Simulation summary

| crystal | symmetry | case | functional | remark | result |
|---|---|---|---|---|---|
| MgRu30Zn4Si | P-1 | (001) surface, slab: large | RPBE | - | adsorption energy of C by RPBE 3.21 eV; adsorption energy of O by RPBE -0.60 eV; adsorption energy of C less that of O by RPBE 3.81 eV |
| Heusler Ru2TiSn | Fm-3m | (110) surface | RPBE | - | adsorption energy of C by RPBE 1.33 eV; adsorption energy of O by RPBE -0.83 eV; adsorption energy of C less that of O by RPBE 2.16 eV |
| Pt13B2 | No. 2 | (-1 1 2) face | RPBE | - | adsorption energy of C by RPBE 2.94 eV; adsorption energy of CH3 by RPBE -0.72 eV; adsorption energy of C less that of CH3 by RPBE 3.66 eV |
| Mo3B2 | No. 127 | - | RPBE | +1.52 eV on another face | adsorption energy of C by RPBE 1.91 eV |
| BaRuGa3 | Pm-3m | (100) surface, slab: large | RPBE | - | adsorption energy of C by RPBE 2.79 eV; adsorption energy of O by RPBE -0.99 eV; adsorption energy of C less that of O by RPBE 3.78 eV |
| CoZnB | No. 63 | (0 1 0) face, slab: large | RPBE | - | adsorption energy of C by RPBE 2.79 eV; adsorption energy of CH3 by RPBE 0.66 eV; adsorption energy of C less that of CH3 by RPBE 2.13 eV |
| Ru2TaSn | No. 139 | (1 1 2) face, slab: large | RPBE | - | adsorption energy of C by RPBE 2.28 eV; adsorption energy of O by RPBE -0.71 eV; adsorption energy of C less that of O by RPBE 2.98 eV |
| SmPd2Pb | No. 51 | (1 0 0) face | RPBE | - | adsorption energy of C by RPBE 3.31 eV; adsorption energy of CH3 by RPBE 0.48 eV |
| TaMo5HTe6I2 | No. 144 | (11-20) face, slab: large | RPBE | - | adsorption energy of C by RPBE 3.21 eV; adsorption energy of O by RPBE 0.03 eV; adsorption energy of C less that of O by RPBE 3.18 eV |
| Ir3Pt19Cu2Si12 | No. 111 | (1 1 3) face | RPBE | - | adsorption energy of C by RPBE 3.14 eV |
| RuIn15Sb16 | No. 119 | - | RPBE | +2.42 eV on another face | adsorption energy of C by RPBE 2.94 eV |
| Er10ZrCoNi7Bi11 | No. 1 | (0 0 1) face | RPBE | - | adsorption energy of C by RPBE 2.90 eV |
| YNiGe | No. 109 | (1 1 2) face | RPBE | - | adsorption energy of C by RPBE 2.07 eV |
| L12 HfPt3 | - | (1 1 1) face | RPBE | - | adsorption energy of C by RPBE 3.11 eV |
| BaSrRh4As4 | No. 65 | (0 1 0) face | RPBE | - | adsorption energy of C by RPBE 3.52 eV; adsorption energy of CH3 by RPBE 0.49 eV; adsorption energy of C less that of CH3 by RPBE 3.03 eV |
| diplatinum silicide (Pt2Si) | No. 139 | (1 0 1) face | RPBE | - | adsorption energy of C by RPBE 4.25 eV; adsorption energy of CH3 by RPBE 0.84 eV; adsorption energy of C less that of CH3 by RPBE 3.41 eV |